Ga3AsTe3 in Pmn21 / r²SCAN+rVV10 / distance to the next valence band: 0.03 eV
PrC6N9 in Cmcm / r2SCAN meta-GGA / distance to the next valence band: 0.00 eV
C5H5NCl2 in P21/m / r²SCAN+rVV10 / distance to the next valence band: 0.00 eV
SbO2F in C2/c / r2SCAN meta-GGA / distance to the next valence band: 0.00 eV
C12H16CdN2O10 in P-1 / r²SCAN+rVV10 / distance to the next valence band: 0.20 eV
CH6BeCl3P in Pc / r²SCAN+rVV10 / distance to the next valence band: 0.00 eV
BiCO3 in R-3m / r²SCAN+rVV10 / distance to the next valence band: 1.63 eV
Bi2Sn2Te5 in P-3m1 / r²SCAN+rVV10 / distance to the next valence band: 0.29 eV
CaTa2O6 in P42/mnm / r2SCAN meta-GGA / distance to the next valence band: 0.17 eV
TlSrAsS4 in P21/m / r²SCAN+rVV10 / distance to the next valence band: 0.00 eV
C5H13ClN2O2S in P21/m / r²SCAN+rVV10 / distance to the next valence band: 0.00 eV
TlBa2NbO6 in I4/m / r2SCAN meta-GGA / distance to the next valence band: 0.00 eV
ZnSn3(P2O7)2 in P21/c / r2SCAN meta-GGA / distance to the next valence band: 0.00 eV
CsDyCdSe3 in Cmcm / r²SCAN+rVV10 / distance to the next valence band: 0.01 eV
Ba5SiBi2 in Pnma / r²SCAN+rVV10 / distance to the next valence band: 0.00 eV
LiTlHfF6 in P-31c / r2SCAN meta-GGA / distance to the next valence band: 0.33 eV
MoO(P2O7) in P21/c / r2SCAN meta-GGA / distance to the next valence band: 0.00 eV
PmSmHo2N4 in P2/m / r2SCAN meta-GGA / distance to the next valence band: 0.00 eV
Rb2BaP2O6 in C2/m / r2SCAN meta-GGA / distance to the next valence band: 0.55 eV
BaAg2ZrS4 in I222 / r²SCAN+rVV10 / distance to the next valence band: 1.79 eV
CsTl2PBr6 in R3m / r²SCAN+rVV10 / distance to the next valence band: 0.63 eV
Rb2CaSn2Se4 in C2/m / r²SCAN+rVV10 / distance to the next valence band: 1.18 eV
Na2ErYTe4 in P2/m / r²SCAN+rVV10 / distance to the next valence band: 0.00 eV
SrYCuTe3 in Pnma / r²SCAN+rVV10 / distance to the next valence band: 0.01 eV
C3HClS3 in P21/c / r²SCAN+rVV10 / distance to the next valence band: 0.00 eV
KNaHfO3 in C2/c / r2SCAN meta-GGA / distance to the next valence band: 0.01 eV
Cs2CaRuH6 in P-3m1 / r2SCAN meta-GGA / distance to the next valence band: 0.00 eV
Mg2CdZnSe4 in I-42m / r²SCAN+rVV10 / distance to the next valence band: 0.00 eV
Ag2PbTiF8 in P2/m / r2SCAN meta-GGA / distance to the next valence band: 0.22 eV
RbV2SbO8 in Pnma / r2SCAN meta-GGA / distance to the next valence band: 0.00 eV
Cs2CaZn2O4 in C2/m / r2SCAN meta-GGA / distance to the next valence band: 0.00 eV
Rb3Ga2F9 in P63/mmc / r2SCAN meta-GGA / distance to the next valence band: 0.00 eV